First-principles data

In2PSb in R3m, at 4 GPa / PBE / calculated band-gap energy: 0.00 eV
yttrium scandium indium nitride (Y$_2$Sc$_2$InN$_5$) in R3m / SCAN / calculated band-gap energy: 0.97 eV
CrI$_2$ (chromous iodide) in P2$_1$, uniaxial strain ε = -1% along [100] / PBE+D3(BJ) / lattice constant a: 3.830 Å / b: 13.34 Å / lattice parameter c: 4.126 Å / D$_{calc}$: 5.412 g/cm³ / mean nearest-neighbour distance: 2.721 Å / minimum first-shell distance around Cr: 2.720 Å; vs observed: unstrained CrI2 (phase not stated): density 5.2 g/cm³
Sc2In2AlN5 in C2/m, +0.75% uniaxial strain along [010] / CHGNet 0.3.0 (machine-learned potential) / ΔE vs. the undeformed cell: 0.369 meV atom⁻¹ / uniaxial stress (tension positive): 1.270 GPa
cadmium zinc oxide (CdZnO$_2$) in P3m1, (0001) in-plane biaxial strain of -1.2% / PBE (remark: doubtful: the gap is so narrow that the bands may be crossed or inverted) / calculated minimum direct energy gap: 0.056 eV
titanium niobium nitride (TiNb$_2$N$_3$) in C2/m / SevenNet-l3i5 (machine-learned potential) / lowest zone-center optical phonon frequency (negative if imaginary): -72.24 cm-1
LaRh$_5$ intermetallic in P6/mmm / vdW-DF2 / mean atomic volume: 19.4 Å^3/atom
indium aluminum phosphide (In$_6$AlP$_7$) in I$\bar{4}$m2 / LDA / lattice constant a: 4.087 Å / lattice parameter c: 40.36 Å / D$_{calc}$: 4.595 g/cm³ / mean nearest-neighbour distance: 2.491 Å / minimum first-shell distance around Al: 2.392 Å / largest Al–ligand distance in the first coordination shell: 2.392 Å